DFT results

1. Pt3Hg (1 1 1) surface in Pm-3m, 9.2 Å thick layer: DFT (r2SCAN) surface formation energy 1.12 J/m2